- AlTa2W [#131]: PET-OMAD-S (machine-learned potential) (remark: doubtful: the cell is unstable against strain in DFT) B_0 193 GPa
- GaIrZn [#189]: PBEsol B_0 175 GPa
- MgCdZnO3 [Cm]: PBEsol B_0 121 GPa
- CsIrSe2 [#194]: HSE06 B_0 62 GPa